L12 MnZn3 in Pm-3m, AFM, alternating (110) planes; PBEsol; D(E) averaged from about 0.4 eV below to about 0.4 eV above EF 0.450 states/eV per atom; max. atomic spin moment ms 3.083 Bohr magnetons [measured: MnZn3 (α): ordered moment = 2.5 μB (for Mn, neutron diffraction)]
ordered MoSi0.5Ge1.5 in Pm, at 15 GPa; TPSS; D(E) averaged from about 0.4 eV below to about 0.4 eV above EF 0.115 states/eV per atom
Hf1 Nb1 O8 Zr2 in P-4m2, -1.5% (110) biaxial strain; PBEsol (remark: doubtful); D(E) averaged from about 0.4 eV below to about 0.4 eV above EF 0.250 states/eV per atom
Cu1 Sn3 Zr5 in P63/mcm, uniaxial [0001] strain of +3%; r²SCAN+rVV10; D(E) averaged from about 0.4 eV below to about 0.4 eV above EF 0.770 states/eV per atom
ordered NbSnS3Te0.5Se0.5 in P3m1; LDA; D(E) averaged from about 0.4 eV below to about 0.4 eV above EF 0.384 states/eV per atom
Mn2CuAuIn8 in P422, -2% uniaxial strain along [110]; PBE; D(E) averaged from about 0.4 eV below to about 0.4 eV above EF 0.523 states/eV per atom; spin polarization near the Fermi level 1.38 %; max. atomic spin moment ms 3.332 Bohr magnetons; E_strained − E_unstrained 1.896 meV atom⁻¹; uniaxial stress (+ tensile, − compressive) -1.417 GPa
Nb1 O8 V3 in P2/m, [100]–[010] shear strain: +2.4%; PBEsol; D(E) averaged from about 0.4 eV below to about 0.4 eV above EF 0.496 states/eV per atom; spin polarization near the Fermi level 82.55 %; max. atomic spin moment ms 1.060 Bohr magnetons; E_strained − E_unstrained 2.103 meV atom⁻¹; shearing stress 2.740 GPa
ordered WHfS3.5Se0.5 in Pm; PBE+D3(BJ); D(E) averaged from about 0.4 eV below to about 0.4 eV above EF 0.523 states/eV per atom
C5 Ge1 Si5 Sn1 in P3m1, +2.4% biaxial strain in (0001), no Poisson relaxation; rev-vdW-DF2; D(E) averaged from about 0.4 eV below to about 0.4 eV above EF 0.160 states/eV per atom; E_strained − E_unstrained 19.47 meV atom⁻¹; half-trace of the in-plane stress tensor (compression negative) 9.548 GPa
Al1 Cu1 in Imma; PBE; D(E) averaged from about 0.4 eV below to about 0.4 eV above EF 0.339 states/eV per atom; ΔE vs. R-3m order 10.18 meV atom⁻¹
Cu1 Mn1 S7 V2 in C2; PBE; D(E) averaged from about 0.4 eV below to about 0.4 eV above EF 0.527 states/eV per atom; spin polarization near the Fermi level 14.97 %; max. atomic spin moment ms 3.030 Bohr magnetons
Pb3 S8 Si1 in R-3m, lattice parameters set to Sn3SiS8 values; LDA; D(E) averaged from about 0.4 eV below to about 0.4 eV above EF 0.318 states/eV per atom
ordered W0.5Mo0.5Te2 in P21/m; PBE+D3(BJ) (remark: doubtful: the average over energy may be far from the value at the Fermi level itself, and can even change the other way); D(E) averaged from about 0.4 eV below to about 0.4 eV above EF 0.339 states/eV per atom
Co1 Ni3 Si8 in R-3m, [1-100]–[11-20] shear strain: +1.12%; LDA; D(E) averaged from about 0.4 eV below to about 0.4 eV above EF 0.205 states/eV per atom; E_strained − E_unstrained 0.413 meV atom⁻¹; shearing stress 0.970 GPa
In1 Li1 O1 in P-42m; PBE; D(E) averaged from about 0.4 eV below to about 0.4 eV above EF 0.300 states/eV per atom
Co2 Ni9 Pt1 in P4/mmm; TPSS; D(E) averaged from about 0.4 eV below to about 0.4 eV above EF 1.315 states/eV per atom; spin polarization near the Fermi level -67.79 %; max. atomic spin moment ms 1.867 Bohr magnetons